Computed values

- Ti2C, (100) film, about 10 Å thick, with Zr for the outermost Ti: HSE06 hybrid DFT electronic density of states near the Fermi level (within about 0.2 eV) 0.387 states/eV per atom, DOS spin polarization near EF 0.68 %, largest local spin magnetic moment μ_spin 0.166 μ_B
- rhombohedral nickel monoselenide (space group R-3m, #166): optB86b-vdW electronic density of states near the Fermi level (within about 0.2 eV) 0.744 states/eV per atom, average band velocity magnitude at EF 4.158 10⁵ m/s
- TaMo (space group C2/m), (100) surface, 4.0 Å film: r2SCAN meta-GGA electronic density of states near the Fermi level (within about 0.2 eV) 1.137 states/eV per atom
- hexagonal Ru5Pt (space group P-6m2, #187), (11-20) face, 6.8-Å-thick slab: r2SCAN meta-GGA electronic density of states near the Fermi level (within about 0.2 eV) 1.263 states/eV per atom